Within HSE06, a substitutional barium atom in cubic diamond (carbon) (remark: not converged with the cell's size) is found to have an emission width at 300 K (electron capture at charge +1) of 0.38 eV. A magnesium-for-aluminum substitution in wurtzite aluminum nitride was studied in HSE06 (remark: not checked against measurements), where its emission width at 300 K (electron capture at charge 0) equals 0.57 eV.